compound & symmetry & system & method & surface energy [J m⁻²] \\
\hline
C2MoTi & P21/c, No. 14 & (10-1) surface plane & DFT (r2SCAN) & 1.33 \\
In2Ni2O7 & Fd-3m, No. 227 & (110) surface plane, spin polarization neglected & r2SCAN+U & 2.04 \\
Hg2PoSe & P2/m, No. 10 & (11-1) surface plane & r2SCAN+rVV10 & 0.24 \\
MgO3Zn2 & Cmc21, No. 36 & (010) surface plane & DFT (r2SCAN) & 1.23 \\
N5OV6 & P-62m, No. 189 & (11-24) surface plane & DFT (PBEsol) & 3.52 \\
AsCs3Te3 & R3m, No. 160 & (11-20) surface plane & r2SCAN+rVV10 & 0.25 \\
barium selenite & Cc, No. 9 & (31-1) surface plane & DFT (r2SCAN) & 0.35 \\
GaPt3Zn2 & P4/mmm, No. 123 & (103) surface plane & r2SCAN+rVV10 & 1.50 \\
ordered Mg0.5Cd0.5Ag3 & Fm-3m, No. 225 & (100) surface plane & DFT (r2SCAN) & 0.99 \\
alpha-tungsten(VI) oxide & P4/ncc, No. 130 & (001) surface plane & r2SCAN+U & 0.39 \\
As3SeY4 & I4/mmm, No. 139 & (001) surface plane & DFT (r2SCAN) & 0.73 \\
Al2GeO6Sr & P21/c, No. 14 & (10-1) surface plane & DFT (r2SCAN) & 1.20 \\
ordered In0.5Al0.5N & Pna21, No. 33 & (110) surface plane & r2SCAN+rVV10 & 2.10 \\
IrNbO6Rb & P2, No. 3 & (110) surface plane & DFT (r2SCAN) & 0.71 \\
La2HfO2N2 & Pbam & (101) surface & DFT (r2SCAN) & 0.79 \\
Li3Ni4Sb7Sc4Zn3 & Imm2, No. 44 & (100) surface plane, spin polarization neglected & DFT (r2SCAN) & 0.72 \\